Computed values

According to r2SCAN, a (001)-oriented monoclinic intermetallic Zr3Ga3Al surface [C2/m] (12.6 Å thin film) has a vacuum work function of 3.87 eV.
According to r2SCAN, the (111) surface plane of cubic titanium gallium oxide (Ti6Ga2O) [Fm-3m] (18.5 Å thin film) has a vacuum work function of 4.29 eV.
According to PBEsol, a (100)-oriented tetragonal intermetallic HfZrAg surface [P4/nmm] (6.2 Å thin film) has a vacuum work function of 3.53 eV.
According to PBEsol+D3(BJ), a (001) film of Au2Ag3Zn6 (about 10 Å thick (on the ordered crystal's own axes), with Hg for the outermost Au) has a vacuum work function of 4.48 eV.
At the r2SCAN level, the (11-20) surface of LaNiCuGa [R3m] (8.4 Å film) shows a vacuum work function of 3.63 eV.
At the r2SCAN level, a (101)-oriented tetragonal intermetallic ScZr5Ru4 surface [P4/mmm] (12.7 Å thin film) shows a vacuum work function of 3.78 eV.
At the HISS level, the (10-10) surface of Hf6GaP2 [P-62m] (6.2 Å film) shows a vacuum work function of 3.85 eV.
According to HSE12+SOC, a (110)-oriented tetragonal intermetallic TaVW4 surface [P4/mmm] (8.9 Å thin film) has a vacuum work function of 4.88 eV.
According to r2SCAN, a (001)-oriented monoclinic intermetallic RhCo surface [P2/m] (18.9 Å thin film) (remark: doubtful) has a vacuum work function of 4.98 eV.
According to r2SCAN+SOC, a (100)-oriented tetragonal intermetallic YTi2Rh2 surface [I4/mmm] (8.4 Å thin film) has a vacuum work function of 3.74 eV.
At the SG4 level, the (010) surface plane of orthorhombic palladium boride (Pd2B) [Pnnm] (10.2 Å thin film) shows a vacuum work function of 4.44 eV.
According to mBEEF, the (100) surface of GdCuGa3 [I4mm] (8.2 Å film) has a vacuum work function of 4.25 eV.
At the r2SCAN level, the (10-10) surface plane of hexagonal titanium copper silicide (Ti3Cu4Si2) [P-62m] (5.2 Å thin film) shows a vacuum work function of 3.71 eV.
According to HSE06, a (10-11) film of Ta6Mo (about 8 Å thick ({653} on the underlying cubic axes)) (remark: doubtful: this k-mesh is coarse for a metal) has a vacuum work function of 3.91 eV.
At the LDA level, a (010) slab of CuGeSiP3 (ca. 8 Å thick, in the ordered crystal's own setting) shows a vacuum work function of 5.29 eV.
According to HSE06, the (100) surface of MgLa2Y [C2/m] (5.2 Å film) has a vacuum work function of 2.89 eV.